* NaY2CuS4 in Cmcm: DFT-PBE mean electron mass 0.80 electron masses